Calculated properties

## ScFeIrRh [F-43m, cubic], (110)-oriented surface, slab thickness = 6.5 Å
DFT-r2SCAN results
work function: 4.33 eV